DFT results

* SrZn5 (No. 191): HSE06 ΔHf -0.20 eV/atom
* In2GaSbAs2 (No. 44): r²SCAN ΔHf -0.34 eV/atom
* YScGa2O4Se2 (I4mm): SevenNet-0 (machine-learned potential) ΔHf -2.16 eV/atom
* NiPtPb2 (No. 164): HSE06 ΔHf -0.20 eV/atom
* VMo3N4 (No. 187): SOGGA11 (remark: doubtful: it includes the strain energy of another functional's geometry) ΔHf -0.65 eV/atom
* Sb4Se4Br3Cl (No. 8): r²SCAN+D3(BJ) ΔHf -0.56 eV/atom
* PtCuSbS2 (No. 36): r²SCAN (remark: doubtful: it includes the strain energy of another functional's geometry) ΔHf -0.47 eV/atom
* Mo3WO12 (P1): PBEsol ΔHf -2.03 eV/atom
* In3AlN2Sb2 (No. 8): optB88-vdW (remark: doubtful: it includes the strain energy of another functional's geometry) ΔHf 0.08 eV/atom
* InAl3P2As2 (No. 8): r²SCAN ΔHf -0.60 eV/atom
* YSc2GaN4 (No. 47): AM05 (remark: doubtful: it includes the strain energy of another functional's geometry) ΔHf -1.36 eV/atom
* ScAgSn (P-6m2): vdW-DF3-opt1 ΔHf -0.47 eV/atom